Calculated properties

[r²SCAN] ordered GaTe0.5Se0.5 [P3m1], 2D slab, 1 layer (remark: doubtful: it includes the strain energy of another functional's geometry): energy of formation = -0.53 eV per atom
[LDA] ordered Sc0.75Al0.25N [Pm-3m]: elastic Debye temperature = 958.9 K